Crystal  Space group  Case  Method  Quadrupole coupling eQVzz/h of ⁷⁵As [MHz]  Net spin on the atom (in its Voronoi cell) [electrons]
zinc-blende GaAs  F-43m  As on Ga's site next to B on Ga's site, charge +1, spin 1/2, about Cs symmetry, nucleus: As with 1 B at 2.14 Å and 3 Ga at 2.49 Å, 3.43 Å from the atom with the most spin  PBEsol on HSE06 geometries  29.2  0.021